Calculated properties

## dolerophanite (copper(II) oxysulfate)
DFT (r2SCAN) results
ρ: 4.17 g cm⁻³
energy above the convex hull of competing phases: 17 meV atom⁻¹
cohesive energy per atom: 4.21 eV/atom
measured: density = 4.17 g/cm³ (dolerophanite)